| Compound | Symmetry | System | Functional | Remark | A$_{iso}$(¹³⁹La) [MHz] | ¹³⁹La dipolar hyperfine term A$_{dip}$ (A∥ = A$_{iso}$ + 2A_dip) [MHz] |
|---|---|---|---|---|---|---|
| hexagonal lanthanum(III) oxide | P$\bar{3}$m1 | Sn$_\text{La}$ center, charge 0, spin 1/2, about C3v symmetry, nucleus: La with 7 O at 2.35 to 2.78 Å, 6.43 Å from the atom with the most spin | PBEsol on HSE06 geometries | this charge is never the stable one; the isotropic part lacks core polarization | 10.2 | 0.27 |